With PBE0-D3(BJ) on r2SCAN+rVV10 geometries, we obtain for one N2 molecule in densified amorphous SiO2 (at one cell's bottleneck, in a ring of 7 Si and 7 O atoms, centred 1.93 Å from the nearest atom of the undisturbed glass, closest contact N to O 2.45 Å) (remark: not checked against measurements; the glass is a bond-switching model) a barrier to permeation (highest point of the easiest path through the glass, relative to the free gas) of 2.14 eV and a barrier to diffusion (highest point of the easiest path through the glass, relative to the lowest site) of 2.08 eV.
Calculations on one He atom in organosilicate glass (SiCOH) with two methyl groups to three Si (modelled as Si27C18O45H54) (at one cell's bottleneck, centred 1.88 Å from the nearest atom of the undisturbed glass, closest contact He to H 2.03 Å) with r2SCAN+rVV10 (remark: not checked against measurements; the glass is a bond-switching model) yield a barrier to permeation (highest point of the easiest path through the glass, relative to the free gas) of 0.18 eV, a barrier to diffusion (highest point of the easiest path through the glass, relative to the lowest site) of 0.21 eV and a zero-point correction to the barrier to permeation of 0.03 eV.
Calculations on one CH4 molecule in amorphous SiOCN with 11% H (modelled as Si40O40N18C10H14) (at one cell's bottleneck, in a ring of 7 Si, 2 N and 5 O atoms, centred 1.83 Å from the nearest atom of the undisturbed glass, closest contact H to O 1.96 Å) with PBE0-D3(BJ) on r2SCAN+rVV10 geometries (remark: not checked against measurements; the glass is a bond-switching model) yield a barrier to permeation (highest point of the easiest path through the glass, relative to the free gas) of 2.94 eV and a barrier to diffusion (highest point of the easiest path through the glass, relative to the lowest site) of 3.36 eV.
With PBE0-D3(BJ) on r2SCAN+rVV10 geometries, we obtain for one H2O molecule in CH2-bridged OSG (SiCOH) with CH2 at 25% of the bridging sites (modeled as Si32C16O48H32) (at one cell's bottleneck, in a ring of 8 Si, 2 C and 6 O atoms, centred 1.51 Å from the nearest atom of the undisturbed glass, closest contact H to O 1.78 Å) (remark: not checked against measurements; the glass is a bond-switching model) a barrier to permeation (highest point of the easiest path through the glass, relative to the free gas) of 0.08 eV and a barrier to diffusion (highest point of the easiest path through the glass, relative to the lowest site) of 0.55 eV.
With r2SCAN+rVV10, we obtain for one NH3 molecule in amorphous Si4O5N2 (at one cell's bottleneck, in a ring of 7 Si, 3 N and 4 O atoms, centred 2.03 Å from the nearest atom of the undisturbed glass, closest contact H to O 1.94 Å) (remark: not checked against measurements; a learned potential made the glass; a lower path may be missing) a barrier to permeation (highest point of the easiest path through the glass, relative to the free gas) of 1.48 eV, a barrier to diffusion (highest point of the easiest path through the glass, relative to the lowest site) of 2.34 eV and a zero-point correction to the barrier to permeation of 0.13 eV.